Task: estimate the r2SCAN+rVV10 result for Y substituting for Nb in 1T-niobium diselenide (1 in 9).
Answer: density of states within about 0.4 eV of the Fermi level 0.518 states/eV per atom